| Formula | Symmetry | Theory | Remark | Mixing enthalpy with respect to Imm2 SnSiGe₂ and Imm2 SnSiC₂ [meV per atom] |
|---|---|---|---|---|
| SnSiGeC | Imm2, no. 44 | DFT (r2SCAN) | doubtful: the cell and its end members may not have kept one structure | -1.023 |